DFT results

Task: estimate the r2SCAN result for a neutral Ge-site vacancy (V_Ge) in Ti3Mo3Ge2Si (P31m, trigonal) (27-atom cell).
Answer: largest shift of a host atom 0.127 Å

Q: What does r2SCAN give for neutral H at an interstitial site (H_i) in ditantalum pentoxide (Cmcm, orthorhombic) (42-atom cell)?
A: The largest shift of a host atom is 0.163 Å.

Task: estimate the r2SCAN result for neutral He at an interstitial site (He_i) in PtAl8 (I4/mmm, tetragonal) (27-atom cell).
Answer: largest shift of a host atom 0.319 Å

Q: What does PBEsol give for neutral O at an interstitial site (O_i) in Ni7Zn (Fm-3m, cubic) (32-atom cell)?
A: The largest shift of a host atom is 0.118 Å.

Q: What does r2SCAN give for a neutral Mg-site vacancy (V_Mg) (next to 6 Ag and 8 Mg) in Mg4Ag3 (R-3, rhombohedral) (28-atom cell)?
A: The largest shift of a host atom is 0.180 Å.

Q: What does r2SCAN give for neutral O at an interstitial site (O_i) in Cs3RbBr4 (I4/mmm, tetragonal) (32-atom cell)?
A: The largest shift of a host atom is 0.552 Å.

Q: What does r2SCAN give for neutral O at an interstitial site (O_i) in WMo14Al (P4/mmm, tetragonal) (32-atom cell)?
A: The largest shift of a host atom is 0.345 Å.

Task: estimate the r2SCAN result for a neutral F interstitial in Ca6FeN5 (P63/mcm) (24-atom cell).
Answer: largest shift of a host atom 2.203 Å

Q: What does r2SCAN give for neutral H at an interstitial site (H_i) in RuAgBi2O6 (R3, rhombohedral) (30-atom cell)?
A: The largest shift of a host atom is 0.256 Å.

Q: What does r2SCAN give for neutral H at an interstitial site (H_i) in Ca2PdIn (P4/mmm, tetragonal) (32-atom cell)?
A: The largest shift of a host atom is 0.322 Å.

Q: What does HSE06 give for the neutral O self-interstitial (O_i) in Sr2Sb2O2S3 (C2/m, monoclinic) (27-atom cell)?
A: The largest shift of a host atom is 0.591 Å.

Task: estimate the r2SCAN result for a neutral N-site vacancy (V_N) in Zr2TiMo3N6 (P312, trigonal) (36-atom cell) (remark: doubtful: the cells may differ in a second way, such as a distortion that only some of them made, so their differences needn't come from the stated change).
Answer: largest shift of a host atom 0.190 Å

Q: What does r2SCAN give for neutral Cu at an interstitial site (Cu_i) in AcHgO6I (P312, trigonal) (27-atom cell)?
A: The largest shift of a host atom is 0.372 Å.

Task: estimate the r2SCAN result for a neutral Ge-site vacancy (V_Ge) (7-fold site) in Na5GaGe2 (P21/m, monoclinic) (32-atom cell).
Answer: largest shift of a host atom 0.273 Å

Task: estimate the r2SCAN result for a neutral Cu interstitial in MgZn2S3 (I-4m2) (30-atom cell).
Answer: largest shift of a host atom 0.093 Å

Task: estimate the r2SCAN result for neutral H at an interstitial site (H_i) in Pd4Ge (Cmmm, orthorhombic) (30-atom cell).
Answer: largest shift of a host atom 0.054 Å

Q: What does r2SCAN give for neutral H at an interstitial site (H_i) in La3Ru2 (R-3c, rhombohedral) (30-atom cell) (remark: doubtful: the cells may differ in a second way, such as a distortion that only some of them made, so their differences needn't come from the stated change)?
A: The largest shift of a host atom is 0.371 Å.

Q: What does r2SCAN give for neutral Xe at an interstitial site (Xe_i) in CsCdVCl6 (P312, trigonal) (27-atom cell)?
A: The largest shift of a host atom is 0.326 Å.

Task: estimate the r2SCAN result for the neutral Te self-interstitial (Te_i) in Pt2AgTe3 (P-3m1, trigonal) (36-atom cell) (remark: doubtful: a label or description may not fit the structure that was computed).
Answer: largest shift of a host atom 3.126 Å

Task: estimate the r2SCAN result for the neutral Pt self-interstitial (Pt_i) in Sr2HfPtO6 (C2/m, monoclinic) (30-atom cell).
Answer: largest shift of a host atom 0.630 Å

Task: estimate the r2SCAN result for the neutral Ni self-interstitial (Ni_i) in Y2Ni2Te (P-6m2, hexagonal) (35-atom cell).
Answer: largest shift of a host atom 0.128 Å

Q: What does r2SCAN give for a neutral N-site vacancy (V_N) in YTiNO2 (I212121, orthorhombic) (40-atom cell)?
A: The largest shift of a host atom is 0.130 Å.

Q: What does r2SCAN give for neutral He at an interstitial site (He_i) in Ta3Bi2S6 (P63/mcm, hexagonal) (44-atom cell)?
A: The largest shift of a host atom is 0.047 Å.

Task: estimate the r2SCAN result for neutral Cu at an interstitial site (Cu_i) in zinc blende titanium(IV) carbide (F-43m, cubic) (54-atom cell).
Answer: largest shift of a host atom 0.129 Å